Simulation summary

We ran r2SCAN on HSE06 geometries on Zn replacing Si in zinc-blende SiC (3C polytype, charge -1, spin 1/2, about C3v symmetry, nucleus: C with 3 Si at 1.86 Å and 1 Zn at 2.19 Å, with the most spin) (remark: in a test radical the isotropic part was over 25% off the all-electron value) and found that its isotropic ¹³C hyperfine coupling constant is 85.1 MHz and its b(¹³C) (where A∥ = a + 2b) is 46.2 MHz.
When the H–Mg complex (H<sub>i</sub>–Mg<sub>C</sub>) in cubic diamond (C) (charge 0, spin 1/2, about Cs symmetry, nucleus: C with 3 C at 1.46 to 1.53 Å and 1 Mg at 1.80 Å, with the most spin, mean of 2 alike) is calculated with r2SCAN on HSE06 geometries (remark: in a test radical the isotropic part was over 25% off the all-electron value), the isotropic ¹³C hyperfine coupling constant is 51.1 MHz and the b(¹³C) (where A∥ = a + 2b) is 38.0 MHz.